DFT results

Compound & Symmetry & Method & Result \\
\hline
La2O3Te & Immm & r2SCAN+rVV10 & density 6.79 g/cm³; energy above competing phases 143 meV/atom; cohesive energy 6.25 eV/atom \\
Sr4Mg2PdGe3 & Immm & r²SCAN & energy of formation -0.50 eV per atom \\